DFT results

r²SCAN gives sigma-9 (221)[11̄0] symmetric tilt grain boundary in bcc Mo containing Sn (substitutional at a Mo site 2.7 Å from the GB plane, one solute per 0.89 nm²) (remark: this method missed its lab check) a segregation energy from a substitutional site in bulk Mo (negative if bound) of -0.54 eV.